DFT results

When Cd₃AsSe₄I in P6₃mc is calculated with r2SCAN+D4, the magnetization M is 0.00 μB per atom.